First-principles data

Stillinger-Weber (force field) predicts that Hg<sub>3</sub>S<sub>2</sub>Te (P6<sub>3</sub>mc, #186) has an elastic stiffness c44 of 17.67 GPa, a Poisson's ratio (Voigt–Reuss–Hill average) of 0.357, an isotropic aggregate V<sub>P</sub> of 3.154 km/s, a transverse elastic wave velocity in the polycrystal of 1.486 km/s and a Debye temperature from elastic constants of 164.8 K.

N12-SX gives CdMn2TiO6 (R3) a highest spin magnetic moment among all atomic sites of 4.456 Bohr magnetons.

DFT (PBEsol) predicts that Tl2CdPbBr6 (R3) has a lowest zone-center optical phonon frequency (negative if imaginary) of 29.96 cm-1, a direction-averaged optical dielectric constant of 4.964, a zero-frequency electronic refractive index (directional average) of 2.228 and a signed birefringence (n<sub>ε</sub> − n<sub>ω</sub>) of -0.050.

SCAN predicts that Sr<sub>3</sub>ZnO (Pm-3m, #221) has a formation enthalpy of -1.22 eV atom⁻¹.